Computed values

With DFT-LDA, we obtain for MoSrF6 (space group #12) a density of states within about 0.2 eV of the Fermi level of 0.936 states/eV per atom, a spin polarisation near the Fermi level of 100 % and a largest spin moment on one atom of 1.628 μB. Calculations on Pd2Ti (space group #139) (+2% uniaxial deformation along [100]) with vdW-DF2 yield a density of states within about 0.2 eV of the Fermi level of 0.677 states/eV per atom, a mean Fermi velocity of 3.021 10⁵ m/s and a uniaxial stress, positive in tension of -0.779 GPa. With SG4, we obtain for ordered Hf0.25Zr0.75B (space group #8) a density of states within about 0.2 eV of the Fermi level of 0.701 states/eV per atom. With HLE17, we obtain for ordered Sn0.25Si0.25Ge0.5 (space group #156) (+3% biaxial strain in (0001), no Poisson relaxation) (remark: doubtful: the k-mesh, or the interpolation on it, may be too coarse) a density of states within about 0.2 eV of the Fermi level of 0.051 states/eV per atom. Calculations on AgBS2 (space group #12) (cell parameters taken from AgBSe2) with r2SCAN meta-GGA yield a density of states within about 0.2 eV of the Fermi level of 0.435 states/eV per atom. Calculations on ordered Ge0.5Si0.5 (space group #45) with DFT-LDA yield a density of states within about 0.2 eV of the Fermi level of 0.156 states/eV per atom. With HSEsol, we obtain for ZnPdRuY2 (space group #44) (cell parameters taken from Y2RuNiZn) a density of states within about 0.2 eV of the Fermi level of 0.419 states/eV per atom. With r2SCAN meta-GGA, we obtain for SrPdZn (space group P-6m2) a density of states within about 0.2 eV of the Fermi level of 0.415 states/eV per atom, a mean Fermi velocity of 6.968 10⁵ m/s, a Drude plasma energy (mean over directions) of 5.261 eV, a Drude plasma energy (in the basal plane) of 5.738 eV, a Drude plasma energy (along c) of 4.146 eV and a resistivity times mean free path, ρλ (mean over directions) of 14.89 10⁻¹⁶ Ω m². With DFT-LDA, we obtain for Si2C (disilicon carbide) (space group #119) a density of states within about 0.2 eV of the Fermi level of 0.166 states/eV per atom. With r2SCAN meta-GGA, we obtain for Sc3AlC (space group Cmmm) a density of states within about 0.2 eV of the Fermi level of 0.549 states/eV per atom. Calculations on PtPd (space group #12) with vdW-DF-C09 yield a density of states within about 0.2 eV of the Fermi level of 1.889 states/eV per atom and a mean Fermi velocity of 2.949 10⁵ m/s. Calculations on L12 Rh3Nb (+3% biaxial strain in (110), no Poisson relaxation) with HSE06 hybrid DFT yield a density of states within about 0.2 eV of the Fermi level of 0.390 states/eV per atom, a mean Fermi velocity of 6.463 10⁵ m/s, an energy relative to the unstrained cell of 51.01 meV/atom and a mean in-plane stress, positive in tension of 17.63 GPa. Calculations on GaPd2La (space group #194) with HSE06 hybrid DFT yield a density of states within about 0.2 eV of the Fermi level of 0.404 states/eV per atom. With r2SCAN meta-GGA, we obtain for SnPtIrSc (space group #119) a density of states within about 0.2 eV of the Fermi level of 0.210 states/eV per atom, a mean Fermi velocity of 3.467 10⁵ m/s, a Drude plasma energy (mean over directions) of 2.154 eV, a Drude plasma energy (in the basal plane) of 1.669 eV, a Drude plasma energy (along c) of 2.890 eV and a resistivity times mean free path, ρλ (mean over directions) of 57.44 10⁻¹⁶ Ω m². Calculations on InSnCu4 (space group F-43m) with PBEsol+SOC yield a density of states within about 0.2 eV of the Fermi level of 0.235 states/eV per atom. Calculations on GaAuNi2 (space group #225) with DFT-LDA yield a density of states within about 0.2 eV of the Fermi level of 0.560 states/eV per atom and a mean Fermi velocity of 5.580 10⁵ m/s.